Computed values

When the (010) surface of InGa3O6 in Cm is calculated with band alignment in G0W0 (on r2SCAN's bands), the ionisation energy by G0W0 is 8.58 eV and the electron affinity by G0W0 at the most stable face is 4.67 eV. When the (11-20) rhombohedral Li2 Mg1 Se4 Sn2 surface in No. 160 is calculated with r2SCAN+rVV10, the surface energy is 0.5 J/m2. When a silver-on-cadmium substitution (AgCd) in tetragonal Cd1 Li2 S4 Si1 in No. 113 is calculated with the study of a defect (r2SCAN, against HSE06's band edges, with one trapped carrier's self-interaction removed), the defect's formation energy in mid-gap, under the growth that favours it is -0.22 eV. When tetragonal Mg3 O10 W2 in No. 136 is calculated with r2SCAN+U, the shear modulus is 74 GPa and the Young's modulus is 192 GPa. When the (100) orthorhombic Ga2 Sn1 Ti3 surface in No. 71 (slab: large) is calculated with BEEF-vdW, on RPBE's structures, the adsorption energy of H by BEEF-vdW is -0.19 eV, the adsorption energy of N by BEEF-vdW is -1.19 eV and the adsorption energy of H less that of N by BEEF-vdW is 1.00 eV. When monoclinic Ga1 O9 V3 in No. 15 is calculated with DFT (r2SCAN), the density is 3.12 g/cm³, the energy above competing phases is 5 meV/atom and the cohesive energy is 5.67 eV/atom. We ran DFT (r2SCAN) on the (113) monoclinic Bi1 Br2 Cl1 S1 Se3 W2 surface in No. 5 (remark: may be polar) and found that its surface energy is 0.4 J/m2. When the (0001) trigonal Mg4 O9 Sb2 surface in No. 165 is calculated with DFT (r2SCAN), the surface energy is 1.2 J/m2. We ran DFT (r2SCAN) on the (01-12) rhombohedral Al1 Cr1 O3 surface in No. 161 and found that its surface energy is 1.8 J/m2. When the (111) tetragonal Cu1 La1 Sb2 surface in No. 129 is calculated with DFT (PBEsol), the surface energy is 0.9 J/m2. We ran r2SCAN+rVV10 on tetragonal K2 Mg1 S4 Si1 in No. 132 (remark: with most of the surface rearranged) and found that its elongation of the equilibrium shape is 1.36, its flatness of the equilibrium shape is 1, its share of the equilibrium shape on its main form of face is 52 %, its mean surface energy of the equilibrium shape is 0.41 J/m², its formation energy of a 5 nm particle is -1.251 eV per atom and its sphericity of the equilibrium shape is 0.88. When the (100) orthorhombic Cu1 K1 Sn1 Te2 surface in No. 62 is calculated with r2SCAN+rVV10, the ionization energy is 3.2 eV. We ran DFT (r2SCAN) on hexagonal barium titanate in No. 194 and found that its formation energy is -3.4 eV/atom. When BaTiO3 (P4mm) is measured, the formation enthalpy is -1653 kJ/mol (298 K). When rhombohedral Cu3 Ir3 Ru1 Te16 Zn1 in No. 148 is calculated with r2SCAN+rVV10, the net magnetic moment is 0.0 μB/atom. When cubic Ga3 Na3 O12 Sb4 in No. 220 is calculated with DFT (r2SCAN), the density is 3.91 g/cm³, the energy above competing phases is 34 meV/atom and the cohesive energy is 4.29 eV/atom. We ran r2SCAN+U on tetragonal Ca3 Co1 O12 Se4 in No. 88 and found that its shear modulus is 15 GPa and its Young's modulus is 41 GPa.